DFT results

- KBa2Al2F11 (I4/mmm), (101) surface: r2SCAN VBM depth below vacuum 7.8 eV
- Mn3Pt5 (110) (Cmmm): r2SCAN work function φ 4.4 eV
- beta-NiAl: PBEsol bulk modulus 174 GPa; vs measured: bulk modulus 166 GPa
- MgIn7Si4F24 (P-43m): PBE0 maximum on-site magnetic moment 0.45 Bohr magnetons, magnetization 0.00 T